Simulation summary

crystal; space group; case; theory; remark; result
NaHgPO4; Cmcm; -; DFT (r2SCAN); -; "mean on site force constant (Na) 56 N/m; mean on site force constant (Hg) 162 N/m; mean on site force constant (P) 945 N/m; mean on site force constant (O) 315 N/m"
SrLaInO4; Pca21; -; hybrid DFT (HSE06); -; "electronic permittivity 3.82; refractive index 1.95; birefringence 0.004; reflectance below the gap 0.104; electronic polarisability 12.6 Å³ per formula unit"
CaLaCuSeS2; Cmcm; -; DFT (r2SCAN); without LO-TO splitting; highest zone-center phonon 284 cm-1
europium copper phosphide (Eu2Cu6P5); I4/mmm; -; DFT (r2SCAN); -; "percent change of axes for 1 percent of volume (a) 0.33; percent change of axes for 1 percent of volume (c) 0.33"
silver indium oxide (AgIn5O8); F-43m; at T = 300 K; DFT (r2SCAN); -; "frequency below which heat is carried (50%) 76 cm-1; frequency below which heat is carried (90%) 222 cm-1"
Cs2PdI2Br4; I4/mmm; electrons; r2SCAN with spin–orbit coupling; The undoped crystal's own electrons and holes change the coefficient by 10 μV/K or more up to 10¹⁸ per cm³ at 600 K and up to 10¹⁹ at 900 K, and the second set's often at heavier doping and lower temperature too. Those values hang on the gap, and on giving electrons and holes the same relaxation time. r2SCAN usually makes a gap too narrow. HSE06 gives these bands a gap of 1.02 eV; "Seebeck coefficient at 900 K (doping 1e+18 per cm³) -318 μV/K; Seebeck coefficient at 900 K (doping 1e+19 per cm³) -337 μV/K; Seebeck coefficient at 900 K (doping 1e+20 per cm³) -225 μV/K; Seebeck coefficient at 900 K (doping 1e+21 per cm³) -57 μV/K"
CsFeCl3·2H2O; Pcca; -; r2SCAN+U; "has imaginary modes; without LO-TO splitting"; highest zone-center phonon 3554 cm-1
barium chromium tantalum oxide (Ba3CrTa2O9); C2/m; -; r2SCAN+U and HSE06; -; "electronic permittivity 4.43; ionic permittivity 24.7; refractive index 2.11; birefringence 0.035; reflectance below the gap 0.127; electronic polarisability 26.7 Å³ per formula unit"
manganese chromium fluoride (MnCr2F8); I-42m; -; r2SCAN+U; -; isochoric specific heat at 298 K 0.718 J/(g K)
CrV(PO4)2F2; P-1; -; r2SCAN+U; -; "mean phonon frequency (Cr) 313 cm-1; mean phonon frequency (V) 359 cm-1; mean phonon frequency (P) 617 cm-1; mean phonon frequency (O) 517 cm-1; mean phonon frequency (F) 333 cm-1"
quadruple perovskite CaMn3V4O12; -; -; DFT (r2SCAN); -; volume 10 Å³/atom
barium cadmium tungsten oxide (Ba2CdWO6); C2/m; -; DFT (r2SCAN); -; "strongest infrared line 584 cm-1; strongest infrared line's intensity 1492 km/mol; total infrared intensity 10553 km/mol; highest polar longitudinal frequency 722 cm-1"
calcium ethanedioate; Pmna; -; DFT (r2SCAN); -; static dielectric constant 4
strontium tungsten fluoride (SrWF6); P-1; -; r2SCAN+U; -; magnetic moment 0.0 μB/atom
TiTaO4; I41md; -; PBEsol+U; without LO-TO splitting; highest zone-center phonon 835 cm-1
BaAl2Sb2O7; R32; -; DFT (r2SCAN); signs depend on the cell's orientation; "ions' part of the Pockels coefficient (r11) 0.29 pm/V; ions' part of the Pockels coefficient (r41) 0.55 pm/V"